First-principles data

BiCo2Ti in Fm-3m, #225; DFT-PBEsol; density of states within about 0.2 eV of the Fermi level: 1.317 states/eV per atom; mean Fermi velocity: 1.608 10⁵ m/s
NiAg3 in P4/mmm, -0.5% uniaxial strain along [110]; DFT-PBEsol; mean Fermi velocity: 5.405 10⁵ m/s; energy relative to the unstrained cell: 0.083 meV/atom; uniaxial stress, positive in tension: -0.353 GPa
wurtzite Si0.5Ge0.5; HSEsol; computed band gap: 0.9 eV [measured: Si0.5Ge0.5 (alloy, amorphous): optical gap = 1.45 eV (film, hydrogenated a-Si,Ge:H, about 50 at.% Ge, glow discharge, Tauc plot)]
Bi2GeS2Te2 in I-4m2, #119, at 6 GPa; DFT-PBEsol; lattice constant a: 5.725 Å; lattice constant c: 10.51 Å; density: 7.806 g/cm³; mean distance to the nearest neighbour: 2.713 Å; shortest distance from Te to its first shell of neighbours: 2.910 Å; longest distance from Te to its first shell of neighbours: 3.151 Å
ordered ZrSi1.5Ge0.5C2 in P3m1, #156; DFT-PBE; density of states within about 0.2 eV of the Fermi level: 0.172 states/eV per atom
ordered In0.25Al0.75N in P3m1, #156, at 10 GPa; PBE0@PBE; computed smallest direct gap: 3.409 eV
O5TiW in Pmn2_1, #31, +1.6% biaxial strain in the (001) plane; hybrid DFT (HSE06); computed smallest direct gap: 3.499 eV
CuAu-I ordered InGaAs2 in P-4m2, +0.8% biaxial strain in the (001) plane; DFT (r2SCAN); energy relative to the unstrained cell: 1.002 meV/atom; mean in-plane stress, positive in tension: 0.763 GPa
SnGe3 in P-3m1, +3% biaxial strain in the (0001) plane; PET-OMAD-S (machine-learned potential); lowest optical phonon at the zone centre (negative if imaginary): 32.88 cm⁻¹
wurtzite aluminum phosphide, at 0.5 GPa; DFT-PBEsol; volume: 20 Å³ per atom
MgNa2O7V2 in P-42_1m, #113; PBE+U; net magnetic moment: 0.0 μB per atom
ordered Ge0.125Si0.875 in R3m, #160, -1.5% biaxial strain in the (0001) plane; Tersoff (force field); energy relative to the unstrained cell: 6.146 meV/atom; mean in-plane stress, positive in tension: -3.280 GPa
alpha-quartz beryllium fluoride in P3_121, #152, +1.5% biaxial strain in the (0001) plane, other dimensions held; DFT-PBEsol; static dielectric constant: 3
FeO6RuSb2 in Pmm2, #25; DFT-PBEsol (remark: doubtful); net magnetic moment: 0.3 μB per atom
BiPSiZn in R3m, #160, at 2 GPa; DFT (r2SCAN) (remark: doubtful: the k-mesh, or the interpolation on it, may be too coarse); density of states at the Fermi level: 0.576 states/eV per atom; mean Fermi velocity: 5.219 10⁵ m/s
B2Ga3N5 in I-4m2, #119, +4.5% shear strain between [001] and [110]; DFT (r2SCAN); mean distance to the nearest neighbour: 1.735 Å; shortest distance from N to its first shell of neighbours: 1.632 Å; longest distance from N to its first shell of neighbours: 1.905 Å
SrCu4CTe in R3m; DFT-PBE; density: 6.659 g/cm³; mean distance to the nearest neighbour: 2.385 Å; lattice constant a: 4.110 Å; lattice constant c: 24.62 Å; mean distance from the Cu site to its first shell of neighbours: 2.684 Å
AsBi5Se3Te3 in P3m1, #156; hybrid DFT (HSE06) (remark: doubtful: the k-points may have missed a band edge, or a crossing of bands); computed band gap: 0.4 eV
SSe6Zn7 in Imm2, #44, +2.4% uniaxial strain along [100], other dimensions held; DFT-PBEsol; mean distance to the nearest neighbour: 2.421 Å; shortest distance from S to its first shell of neighbours: 2.343 Å; longest distance from S to its first shell of neighbours: 2.391 Å
Ge2MgO5Zr in P3m1, #156, -0.75% biaxial strain in the (0001) plane; rVV10 (remark: without LO-TO splitting); highest zone-center phonon frequency: 698 cm⁻¹
CoAgCu4 in Cm; DFT-PBE (remark: doubtful); density of states within about 0.2 eV of the Fermi level: 0.805 states/eV per atom
As2MnNb in P-3m1, #164, -2% biaxial strain in the (0001) plane; DFT (LDA); net magnetic moment: 0.5 μB per atom
SeSn3Te2 in C2/m, #12, -1.6% uniaxial strain along [010]; DFT (r2SCAN); longest distance from Sn to its first shell of neighbours: 3.205 Å; mean transverse strain: 0.499 %
HfWO5 in Pmn21, +0.5% biaxial strain in the (010) plane; DFT-PBEsol; computed band gap: 0.8 eV